Simulation summary

* Li2CuO2 (space group C2/m, #12): r2SCAN0 (remark: doubtful) calculated maximum bandgap in the neighbourhood of the Fermi energy 4.468 eV
* RbTlS5 (space group Cm, #8), Cl(S) (site 3 of 3), 1 out of 20: HISS calculated maximum bandgap in the neighbourhood of the Fermi energy 1.562 eV, calculated E_LUMO − E_HOMO 1.562 eV, total spin magnetic moment of the cell 1 μB, maximum spin magnetic moment on a single atom 0.231 μB
* Au2BrI, two-dimensional structure: MS2 calculated maximum bandgap in the neighbourhood of the Fermi energy 2.004 eV, calculated E_LUMO − E_HOMO 2.004 eV
* Mg3CdZn4S8 (space group Cm, #8), neutral V(S) (site 8 of 8), supercell of 32 atoms: DFT (r2SCAN) calculated maximum bandgap in the neighbourhood of the Fermi energy 2.033 eV, calculated E_LUMO − E_HOMO 2.033 eV
* SrTa4O11 (space group P6322, #182), Cu(Ta) (site 1 of 2), 1 out of 8: DFT (r2SCAN) calculated maximum bandgap in the neighbourhood of the Fermi energy 3.428 eV, calculated E_LUMO − E_HOMO 0.398 eV
* SnZnSSe, In(Zn) in a sheet, 1 out of 9: hybrid DFT (HSE06) (remark: doubtful: the k-mesh, or the interpolation on it, may be too coarse) calculated maximum bandgap in the neighbourhood of the Fermi energy 1.363 eV, total spin magnetic moment of the cell 1 μB, maximum spin magnetic moment on a single atom 0.154 μB
* Sn2Si4C5Ge (space group P2, #3): HISS+SOC calculated maximum bandgap in the neighbourhood of the Fermi energy 1.257 eV, calculated E_LUMO − E_HOMO 1.257 eV
* Na4MgGe2Se6 (space group C2), Ca substituting for Na (site 4 of 4), 1 in 8: mBJ calculated maximum bandgap in the neighbourhood of the Fermi energy 2.355 eV, calculated E_LUMO − E_HOMO 0.000 eV; vs experiment: undoped Na4MgGe2Se6 (C2): band gap 2.53 eV